| Crystal | Space group | System | Method | Result |
|---|---|---|---|---|
| intermetallic Zr$_6$RhBi$_2$ | P-62m, no. 189 | - | r2SCAN meta-GGA | unit-cell parameter a 7.980 Å; unit cell dimension c 3.682 Å |
| hafnium zirconium aluminum carbide (HfZr$_3$Al$_2$C$_2$) | P3m1, no. 156 | point defect Ge$_\text{C}$ (next to 6 Zr), 1 in every 8 substituted | r2SCAN meta-GGA | unit-cell parameter a 3.355 Å; unit cell dimension c 14.55 Å; mean distance between the dopant and its 6 nearest neighbours 2.501 Å; change in cell volume per atom 3.179 % |
| lead tin sulfide (PbSnS$_3$) | Pnma, no. 62 | point defect Al$_\text{Sn}$, 1 in every 8 substituted | r²SCAN+rVV10 | unit-cell parameter a 8.667 Å; length of lattice vector b 3.790 Å; unit cell dimension c 14.00 Å; mean distance between the dopant and its 6 nearest neighbours 2.458 Å; change in cell volume per atom -2.255 % |
| Ga$_2$AlPSb$_2$ | Cm, no. 8 | point defect Ge$_\text{Sb}$, 1 in every 10 substituted | r2SCAN meta-GGA | unit-cell parameter a 7.200 Å; length of lattice vector b 12.49 Å; unit cell dimension c 4.136 Å; mean distance between the dopant and its 4 nearest neighbours 2.452 Å; change in cell volume per atom -1.555 % |
| LiMnPO$_5$ | P-1, no. 2 | point defect Ge$_\text{P}$, 1 in every 4 substituted | HSE06 hybrid DFT | unit-cell parameter a 5.131 Å; length of lattice vector b 5.236 Å; unit cell dimension c 6.937 Å; mean distance between the dopant and its 4 nearest neighbours 1.740 Å; change in cell volume per atom 2.955 % |
| scandium zinc gallium oxide (ScZnGaO$_4$) | R3m, no. 160 | - | r2SCAN meta-GGA | unit-cell parameter a 3.282 Å; unit cell dimension c 25.56 Å |
| CdInPSe | R3m, no. 160 | - | HSE06 hybrid DFT | unit-cell parameter a 4.232 Å; unit cell dimension c 21.05 Å; mass per unit volume 5.146 g cm⁻³; nearest-neighbor distance averaged over all atoms 2.576 Å; smallest interatomic separation 2.546 Å |
| intermetallic ZrRhSn | P-62c, no. 190 | point defect Ag$_\text{Rh}$ (9-fold site), 1 in every 12 substituted | r2SCAN meta-GGA | unit-cell parameter a 7.347 Å; unit cell dimension c 7.382 Å; mean distance between the dopant and its 9 nearest neighbours 2.848 Å; change in cell volume per atom 0.998 % |
| zinc selenide (ZnSe) | - | point defect Ni$_\text{Zn}$, dopant: Ni, 12.5% | r2SCAN meta-GGA | unit-cell parameter a 5.639 Å; mean distance between the dopant and its 4 nearest neighbours 2.389 Å; change in cell volume per atom -1.401 % |
| magnesium cadmium zinc oxide (Mg$_3$CdZn$_2$O$_6$) | C222, no. 21 | - | r2SCAN meta-GGA | unit-cell parameter a 4.670 Å; length of lattice vector b 13.88 Å; unit cell dimension c 4.618 Å |
| calcium vanadium germanide (CaVGe$_3$) | P6$_3$/mmc, no. 194 | - | r2SCAN meta-GGA | unit-cell parameter a 6.151 Å; unit cell dimension c 5.682 Å; mass per unit volume 5.510 g cm⁻³; nearest-neighbor distance averaged over all atoms 2.632 Å; smallest interatomic separation 2.518 Å |
| stannite Cu$_2$HgSnSe$_4$ | I-42m, no. 121 | point defect Bi$_\text{Sn}$, 1 in every 5 substituted | r2SCAN meta-GGA | unit-cell parameter a 5.867 Å; unit cell dimension c 11.59 Å; mean distance between the dopant and its 4 nearest neighbours 2.792 Å; change in cell volume per atom 1.004 % |
| intermetallic V$_4$Rh$_4$Co | I4/mmm, no. 139 | point defect Cu$_\text{Rh}$, 1 in every 12 substituted | r2SCAN meta-GGA | unit-cell parameter a 8.008 Å; unit cell dimension c 3.653 Å; mean distance between the dopant and its 12 nearest neighbours 2.611 Å; change in cell volume per atom -0.616 % |
| scandium bismuth oxide (ScBiO$_4$) | Cmmm, no. 65 | point defect Cd$_\text{Sc}$, 1 in every 4 substituted | r2SCAN meta-GGA | unit-cell parameter a 6.777 Å; length of lattice vector b 7.026 Å; unit cell dimension c 3.309 Å; mean distance between the dopant and its 6 nearest neighbours 2.205 Å; change in cell volume per atom 1.945 % |
| InGa$_4$BP$_6$ | P3m1, no. 156 | - | r2SCAN meta-GGA | unit-cell parameter a 3.810 Å; unit cell dimension c 18.82 Å |
| WRh3 | P63/mmc | Co substituting for Rh, 1 in 18 | GGA-PBEsol | unit-cell parameter a 5.421 Å; unit cell dimension c 4.315 Å; mean distance between the dopant and its 12 nearest neighbours 2.661 Å; change in cell volume per atom -0.950 % |
| La3Bi2S | P-3m1 | - | r2SCAN meta-GGA | unit-cell parameter a 4.532 Å; unit cell dimension c 11.08 Å |
| GeSi$_3$C$_3$Sn | C2, no. 5 | - | r2SCAN meta-GGA | unit-cell parameter a 10.65 Å; length of lattice vector b 4.795 Å; unit cell dimension c 9.585 Å |
| rubidium copper oxide (RbCuO$_2$) | C2/c, no. 15 | point defect Cs$_\text{Rb}$, 1 in every 8 substituted | r2SCAN meta-GGA | unit-cell parameter a 4.910 Å; length of lattice vector b 11.91 Å; unit cell dimension c 5.407 Å; mean distance between the dopant and its 6 nearest neighbours 3.013 Å; change in cell volume per atom 1.713 % |
| HfZr$_3$S$_6$Se$_2$ | Cm, no. 8 | - | r²SCAN+D3(BJ) | unit-cell parameter a 24.67 Å; length of lattice vector b 3.689 Å; unit cell dimension c 6.384 Å; conventional unit-cell parameter β 104.9 ° |
| Sn$_3$Ge$_3$Se$_5$Te | Cm, no. 8 | - | GGA-PBEsol | unit-cell parameter a 18.09 Å; length of lattice vector b 4.097 Å; unit cell dimension c 8.314 Å; conventional unit-cell parameter β 104.6 ° |
| Hf$_3$S$_4$SeTe | Cm, no. 8 | point defect Sb$_\text{Se}$, 1 in every 4 substituted | r²SCAN+D3(BJ) | unit-cell parameter a 19.25 Å; length of lattice vector b 3.680 Å; unit cell dimension c 6.283 Å; mean distance between the dopant and its 3 nearest neighbours 2.894 Å; change in cell volume per atom 0.451 % |
| intermetallic MgYCu$_2$ | Fm-3m, no. 225 | - | r2SCAN meta-GGA | unit-cell parameter a 6.616 Å |
| inverse perovskite Sc$_3$InN | - | point defect Ga$_\text{In}$, 1 in every 7 substituted | r2SCAN meta-GGA | unit-cell parameter a 4.443 Å; mean distance between the dopant and its 12 nearest neighbours 3.110 Å; change in cell volume per atom -0.814 % |